{"compound": "reaction Al(C2H5)* → Al* + C2H5* on Al-terminated Al3Ti(110)", "method": "RPBE//rev-vdW-DF2", "activation barrier relative to the adsorbed reactant [eV]": 1.23}
{"compound": "CH3CN on Ni/Si-terminated NiSi(111)", "method": "RPBE//rev-vdW-DF2", "remark": "the same calculation in rev-vdW-DF2 missed its lab check", "binding energy to the surface (negative if bound) [eV]": -0.87, "energy of formation from CH4(g), NH3(g) and H2(g) [eV]": 2.61}
{"compound": "ordered Hf0.5Zr0.5O2", "space_group": "No. 7", "system": "(H_{i}–Si_{Hf}) defect complex, polar orthorhombic phase, Hf and Zr in alternate (001) planes, charge -1, C1 symmetry, local vibrational mode: the highest of 6, mainly a stretch of Si-H", "method": "RPBE at r²SCAN's lattice", "harmonic vibrational wavenumber [cm-1]": 2682}
{"compound": "free-standing (111) slab of monoclinic (P21/c) HfO2 with 5 cation layers", "system": "with 3 adsorbed NH3 per face in a 49 Å² surface unit cell", "method": "r²SCAN+rVV10", "remark": "not checked against measurements", "surface stress σs parallel to the 7.26 Å side of the cell (+ tensile, − compressive) [N/m]": 2.63, "diagonal component of the surface stress tensor perpendicular to the 7.26 Å lattice vector (tension taken as positive) [N/m]": 0.24, "magnitude of the surface shear stress along the 7.26 Å cell edge [N/m]": 0.60}
{"compound": "gaseous Rh(acac)(C2H4)", "system": "name: (acetylacetonato)(ethylene)rhodium", "method": "binary-encounter-Bethe (BEB) theory on Hartree-Fock orbitals with an ωB97M-V threshold", "remark": "not checked against measurements; Hartree-Fock's electronic state may differ from DFT's", "total electron-impact ionization cross section at 50 eV [Å²]": 23.3, "total electron-impact ionization cross section at 70 eV [Å²]": 25.1, "total electron-impact ionization cross section at 100 eV [Å²]": 24.9, "total electron-impact ionization cross section at 200 eV [Å²]": 20.4, "total electron-impact ionization cross section at 500 eV [Å²]": 12.3, "total electron-impact ionization cross section at 1000 eV [Å²]": 7.50}
{"compound": "the gas-phase reaction WF6 + Si(OH)(CH3)(OSiH3)2 → W(OSi(CH3)(OSiH3)2)F5 + HF", "system": "second reactant: a molecular model of a silanol beside a methyl; surface modeled: a low-k organosilicate", "method": "transition-state theory with Eckart tunneling on PW6B95-D3(BJ)//ωB97X-D3(BJ)", "remark": "not checked against measurements", "decadic logarithm of the reaction rate constant in cm³ per molecule per second at 100 °C in the high-pressure limit": -22.4, "decadic logarithm of the reaction rate constant in cm³ per molecule per second at 200 °C in the high-pressure limit": -21.1, "decadic logarithm of the reaction rate constant in cm³ per molecule per second at 300 °C in the high-pressure limit": -20.2, "decadic logarithm of the reaction rate constant in cm³ per molecule per second at 400 °C in the high-pressure limit": -19.6}
{"compound": "YRu4Sn6", "space_group": "No. 121", "system": "DFT-r2SCAN optimised crystal structure", "method": "HSE06 + Boltzmann transport with a constant mean free path", "remark": "not checked against measurements", "relative resistivity change in a transverse magnetic field (orbital effect, averaged over three axes, B times mean free path of 100 T nm) [%]": 0.96, "relative resistivity change in a transverse magnetic field (orbital effect, averaged over three axes, B times mean free path of 1000 T nm) [%]": 35, "orbital Δρ∥/ρ0 averaged over three axes at Bℓ = 100 T·nm [%]": 0.43, "orbital Δρ∥/ρ0 averaged over three axes at Bℓ = 1000 T·nm [%]": 17}
{"compound": "the Σ15 (5-12)[11-2] symmetric tilt grain boundary in CsCl-type IrAl", "method": "r²SCAN + Landauer transport", "remark": "this method missed its lab check on pure metals' clean boundaries; may not be converged", "areal resistance [fΩ m²]": 6.17, "mean electron reflection probability [%]": 65.9, "area-normalised Landauer conductance, G/A [×10¹⁵ S/m²]": 0.1068}
{"compound": "amorphous InGaZnO_x (In/Ga/Zn molar ratio 3/1/1)", "system": "O atom (neighbours Ga at 1.94 Å (which has 4 O), In at 2.07 Å (4 O), In at 2.19 Å (6 O), In at 2.30 Å (6 O)), pristine, quenched model 2, 1 eV broadening, energies calibrated against the measured ZnO peak", "method": "LAK with a full core hole on r²SCAN geometries", "remark": "such values missed their lab check; a learned potential made the glass", "rising-edge energy at 0.25 Mb in the O K-edge absorption spectrum [eV]": 532.05, "centroid energy of the O K-edge absorption spectrum between 528 and 548 eV [eV]": 538.32, "O K-edge XANES peak energy (peak 1 of 2) [eV]": 534.7, "energy of the 2nd of 2 peaks in the O K-edge XANES [eV]": 537.1}
{"compound": "amorphous Si3N4 film surface with NH2 and NH site densities of 4.3 and 4.3 nm⁻², respectively", "system": "reaction RuO4 → RuO4* (in which the surface's Si-N bond parts) at a full inhibitor layer of butylamine (bound by BuNH2 → C4H11N*; 1.7 per nm²), 1.16 nm² supercell", "method": "rev-vdW-DF2//r²SCAN+rVV10", "remark": "not checked against measurements; from a constrained structure, not a true saddle; its edge-sharing tetrahedra may be unusually reactive; one patch of a glass that a learned potential made; the slab has a lower form", "ETS relative to the separated reactants [eV]": 3.08, "ΔETS, inhibited minus uninhibited surface, each at its best site [eV]": 2.75}
{"compound": "interstitial oxygen in amorphous InGaZnO4 quenched at 270 K/ps", "system": "at a site where it rests at charge 0 as a peroxide ion, with O bonded to Ga at 2.05 Å, and O bonded to Zn at 1.98 Å, In at 2.28 Å, In at 2.29 Å", "method": "HISS", "remark": "a learned potential made the glass; not checked against measurements, and a related check on crystals missed; a single hole may be bound too weakly; one site in one model; includes a lasting rearrangement of the glass; a lower form of another sort isn't counted", "effective electron correlation energy (U) [eV]": -0.69}
{"compound": "quartz (silica)", "space_group": "No. 154", "system": "N_{i}, total spin moment of 1 μB in the -2 charge state and 0 μB in the -3 charge state, with a metastable structure in the -3 charge state", "method": "HSE06", "remark": "one charge is never the lowest (negative U); an unsure charge correction; such values missed their lab check", "E_rel (q = -2, from the q = -3 geometry) [eV]": 2.15, "E_rel (q = -3, from the q = -2 geometry) [eV]": 2.20}
{"compound": "clean (0001) facet of Ru", "system": "reaction AlMe2(OiPr) → AlMe(OiPr)* + Me* (AlMe2(OiPr) = isopropoxodimethylaluminium) at a full inhibitor layer of bis(dimethylamino)dimethylsilane (bound by SiMe2(NMe2)2 → SiC6H17N2* + ½ H2; 1.9 per nm²), 1.57 nm² supercell, gas pressure 10 Pa", "method": "transition-state theory on optB88-vdW//r²SCAN+rVV10", "remark": "not checked against measurements; from a constrained structure, not a true saddle; the inhibitors move aside, over an unknown barrier; the top may be a constrained point on the way into the layer; with estimated vibrations", "Arrhenius parameter Ea for the rate constant from the adsorbed state at 250 °C [eV]": 0.83, "log10 k_fwd (k_fwd in s⁻¹, adsorbed reactant) at 250 °C": 5.1, "lg(k_rev/s⁻¹), T = 250 °C": 8.3, "log10 of the forward turnover frequency in s⁻¹ at 250 °C, neglecting the reverse reaction": 2.0}
{"compound": "wurtzite GaN", "space_group": "P63mc", "system": "Mn on Ga's site next to a vacancy of Ga, net spin 3 μB at charge -2 and 4 μB at charge -3", "method": "DD-r²SCAN", "remark": "such values missed their lab check", "E_rel (q = -2, from the q = -3 geometry) [eV]": 0.59, "dimensionless Huang–Rhys coupling constant S for the defect relaxing in charge state -2 from its charge -3 geometry": 12, "effective phonon energy at charge -2, -2/-3 configuration coordinate [meV]": 43, "E_rel (q = -3, from the q = -2 geometry) [eV]": 0.68, "dimensionless Huang–Rhys coupling constant S for the defect relaxing in charge state -3 from its charge -2 geometry": 14, "effective phonon energy at charge -3, -2/-3 configuration coordinate [meV]": 43}
{"compound": "β-Ga2O3", "space_group": "C2/m", "system": "Ti on Ga's site next to a vacancy of Ga, charge 0, spin 1, on the Ga site with 4 O at a mean 1.84 Å and the Ga site with 4 O at a mean 1.84 Å, about C2h symmetry, nucleus: Ga with 4 O at 1.83 to 1.86 Å, 4.28 Å from the atom with the most spin, mean of 2 alike", "method": "HSE06", "remark": "the isotropic part lacks core polarization", "⁶⁹Ga isotropic hyperfine coupling [MHz]": -2.01, "Ga-69 dipolar hyperfine constant A_dip (A∥ = A_iso + 2A_dip) [MHz]": 0.15}
{"compound": "vacant O site near the interface of (001)-oriented monoclinic HfO2 on amorphous SiO2", "system": "2.2 Å into the amorphous SiO2 from interface 1, total charge 0, reaction: Si-Si + H2O → Si-OH + H-Si", "method": "HISS + transition-state theory with a kT/h prefactor", "remark": "one path at one site in one model; a route with other bond changes is lower; an end point may not be fully relaxed; not checked against measurements", "log10 kf (kf in s⁻¹, ZPE-corrected) at 125 °C": -6.9, "log10 kf (kf in s⁻¹, ZPE-corrected) at 400 °C": 1.4, "log10 of the reverse-reaction rate per second with zero-point vibrational energy correction, 125 °C": -21.7, "log10 of the reverse-reaction rate per second with zero-point vibrational energy correction, 400 °C": -7.3}
{"compound": "isolated B⁰–Tc⁰ atom pair", "system": "lowest-energy electronic solution found, vs. two non-interacting atoms", "method": "scalar-relativistic Hartree-Fock", "remark": "not checked against measurements", "interatomic potential at 0.9 Å [eV]": 58.01, "interatomic potential at 1 Å [eV]": 34.44, "interatomic potential at 1.1 Å [eV]": 19.94, "interatomic potential at 1.2 Å [eV]": 11.20, "interatomic potential at 1.3 Å [eV]": 6.053, "interatomic potential at 1.4 Å [eV]": 3.079}
{"compound": "wurtzite AlN with Mg on 4.17% of the cation sites and O on 4.17% of the anion sites", "system": "stress-free, one quasi-random Al46Mg2N46O2 cell", "method": "LDA", "static dielectric constant perpendicular to c at fixed strain": 8.01, "clamped static relative permittivity along the c axis": 9.59}
{"compound": "one F atom replacing one O atom in amorphous Ga-Zn oxide (Ga:Zn atomic ratio 1:1)", "system": "oxygen site, original nearest neighbors: Ga 1.91 Å, Zn 1.98 Å, Zn 2.00 Å, Zn 2.02 Å", "method": "HSE06", "remark": "a learned potential made the glass; not checked against measurements; one site in one model", "transition level ε(1+/1-) measured down from the CBM [eV]": -0.70}
{"compound": "NbC", "space_group": "Fm-3m", "system": "interstitial H, most stable site, H next to 1 C, H taken from H2 gas", "method": "r²SCAN", "remark": "not checked against measurements; the defect's cell may have distorted, which slightly raises its energy", "solution energy E_sol excluding zero-point energy [eV]": 1.90, "solution energy E_sol including zero-point energy [eV]": 2.05}
{"compound": "zinc-blende InP", "space_group": "F-43m", "system": "Mo on In's site, charge +1, 2 unpaired electrons, no free-carrier scattering", "method": "PBEsol (partly with r²SCAN force constants) + T-matrix and Boltzmann transport", "remark": "the same calculation in r2SCAN missed its lab check on dopants that give free carriers; the defect's scattering is probably a little low; leaves out scattering by the defect's spin or reorientation", "κ_lat(300 K) at a defect concentration of 1×10¹⁷ cm⁻³ [W/m·K]": 51.1, "lattice thermal conductivity at 300 K for a defect concentration of 1 × 10¹⁸ cm⁻³ [W/m·K]": 50.4, "lattice thermal conductivity at 300 K for a defect concentration of 1 × 10¹⁹ cm⁻³ [W/m·K]": 45.0, "κL at 300 K with 1 × 10²⁰ defects/cm³ [W/m·K]": 27.4, "κL at 300 K with 1 × 10²¹ defects/cm³ [W/m·K]": 13.2}
{"compound": "otherwise clean Ge(001)-2×1", "system": "reaction BH2* → BH* + H* (decomposition of an adsorbed fragment; the group's H moves to a surface Ge atom that is bonded to its site, and its B atom bonds to a surface Ge atom that is bonded to its site) at neighbouring atoms of two dimers in one row (Ge-BH2 and Ge-H), 2.56 nm² cell", "method": "HSE06-D3(BJ)//r²SCAN+rVV10", "remark": "not checked against measurements; other bonds change too; the surface rearranged as it relaxed", "reaction energy [eV]": 0.34}
{"compound": "bare Cu(111)", "system": "reaction HfCp(NMe2)3 → C11H22HfN3* + H* (by C-H scission; HfCp(NMe2)3 = (cyclopentadienyl)tris(dimethylamido)hafnium) at a full inhibitor layer of methanesulfonic acid (bound by MeSO3H → CH3SO3* + ½ H2; 5.4 per nm²), less one molecule per cell,, 1.48 nm² cell, gas at 10 Pa", "method": "transition-state theory on rev-vdW-DF2//r²SCAN+rVV10", "remark": "not checked against measurements; an unconfirmed saddle; assumes that the H is carried off; the inhibitors move aside, over an unknown barrier; the reference layer relaxed to a lower form; with estimated vibrations", "log10 of the site-normalized net reaction rate in s⁻¹ at 150 °C, with competing channels neglected": -2.1, "log10 of the site-normalized net reaction rate in s⁻¹ at 250 °C, with competing channels neglected": -2.2, "log10 of the site-normalized net reaction rate in s⁻¹ at 350 °C, with competing channels neglected": -2.3}
{"compound": "Rh", "space_group": "Fm-3m", "system": "slip by 1/2[1-10] on (110)", "method": "LDA on r²SCAN geometries", "remark": "not checked against measurements", "unstable stacking energy, atoms relaxed only perpendicular to the fault plane [mJ/m²]": 1274}
{"compound": "rhombohedral molybdenum disulfide", "system": "Cl_{S}, Wyckoff site 3a, coordination number 3 with Mo ligands, mean distance 2.40 Å, optimal growth conditions for this dopant, elemental-referenced chemical potentials -1.92 eV (Cl) and -1.49 eV (S)", "method": "r²SCAN+rVV10 with HSE06 band edges", "remark": "not checked against measurements", "defect formation energy of the +1 charge state for EF at the valence band edge [eV]": 0.50, "defect formation energy of the 0 charge state for EF at the valence band edge [eV]": 1.45, "defect formation energy of the -1 charge state for EF at the valence band edge [eV]": 2.85, "formation energy for EF in the middle of the band gap [eV]": 1.21}
{"compound": "amorphous In-Zn mixed oxide with a molar In-to-Zn ratio of 1:3", "system": "In atom (bonded to 6 O; 3.43 Å from the defect) at interstitial H (charge -1; as H on metal; nearest metals Zn at 1.8 Å, Zn at 1.9 Å, In at 2.1 Å, Zn at 2.9 Å and Zn at 3.0 Å)", "method": "r²SCAN", "remark": "not checked against measurements; a learned potential made the glass; usually not the lowest form at this charge; without the cell's charged background, about 0.2 eV higher per unit of positive charge; with the core hole its sign may differ", "initial-state In 1s core-level shift (CLS) from the mean In binding energy in the defect-free film [eV]": -0.21, "initial-state indium 1s core-electron binding energy minus that of the same atom without the defect [eV]": -0.10}
{"compound": "diamond cubic silicon", "space_group": "No. 227", "system": "(F_{i}–V_{Si}) defect complex, total magnetic moment 0 μB for q = +1 and 1 μB for q = 0", "method": "r²SCAN", "remark": "the carrier changes its orbital on the way; such barriers missed their lab check, and real ones can be far lower", "classical hole-capture energy barrier from the crossing of the configuration-coordinate curves, initial charge 0 [eV]": 0.00}
{"compound": "tetragonal (P42/nmc) Hf0.5Zr0.5O2 with Al on 6.25% of the cation sites and compensating vacancies on 1.56% of the O sites", "system": "clamped to the polar phase's (111) plane at -3% biaxial strain, in its own lowest orientation, one quasi-random Hf15Zr15Al2O63 cell", "method": "LDA", "remark": "not checked against measurements; the tetragonal cell is distorted, and is tetragonal only on average", "one third of the trace of the optical dielectric tensor": 5.21}
{"compound": "one Sn atom on free-standing monolayer 1T-TiS2 with one S vacancy in the upper face", "system": "where it lands from below", "method": "r²SCAN+rVV10", "remark": "this method missed its lab check", "Δz from the sheet mid-plane (positive upward) [angstrom]": -3.12}
{"compound": "gaseous SiH2(SH)⁻", "system": "singlet, anion of: dihydrido(sulfanyl)silicon", "method": "ωB97X-D3(BJ)", "net Hirshfeld charge on the Si atom [e]": -0.33, "partial charge (Hirshfeld) per terminal H on the central Si [e]": -0.16, "SH group Hirshfeld charge [e]": -0.35}
{"compound": "amorphous In-Ga-Zn oxide (In:Ga:Zn = 3:2:1)", "system": "In atom (bonded to 6 O at 2.10 to 2.45 Å), defect-free, quenched sample 2", "method": "r²SCAN", "remark": "such values missed their lab check, which had only other elements; a learned potential made the glass", "¹¹⁵In C_Q [MHz]": -245, "electric field gradient asymmetry parameter": 0.61}
{"compound": "antipolar orthorhombic ZrO2 (space group Pbca) in which aluminum and gadolinium substitute for 3.12% and 3.12% of the cations, respectively, and 1.56% of the oxygen sites are left empty to compensate", "system": "zero stress, one Zr30AlGdO63 special quasirandom structure (SQS)", "method": "PBEsol", "remark": "not checked against measurements", "short lattice constant of the pseudocubic cell [angstrom]": 5.029, "intermediate-length cell edge in the pseudocubic setting [angstrom]": 5.082, "pseudocubic long-axis length [angstrom]": 5.242}